Computed values

Within r²SCAN, of the electrons alone, at long wavelengths, MgO5Te2 (Pbcn, no. 60) is found to have a birefringence of 0.131 and a real part of the refractive index of 2.037. Within r²SCAN, Al2B2CrMo (Amm2, no. 38) is found to have a cell volume per atom of 10.9 Å³ per atom. Pb2MgO3 (Pnma) was studied in AMSET without the carriers' screening of phonons (r²SCAN's bands fitted to HSE06's, with spin-orbit coupling), where its μh (AMSET, 600 K) equals 2 cm²/(V s), its p-type PF_max (AMSET, 600 K) equals 2.0 μW/(cm K²), its p-type Seebeck coefficient S (10¹⁹ cm⁻³, 600 K, AMSET) equals 440 μV/K, its figure of merit zT at 600 K and optimal hole doping, using an assumed value of κl equals 0.11, its AMSET hole mobility along the second-best axis at 600 K equals 2 cm²/(V s) and its intrinsic hole–polar-phonon scattering rate at 600 K equals 635.4 per ps. Ga3PSe3 (Pmn21) was studied in Meep, on r²SCAN with the gap of HSE06, where its wire-grid extinction ratio (ER) at λ = 193 nm equals 24.8 dB and its WGP transmission T (λ = 193 nm) equals 32 %.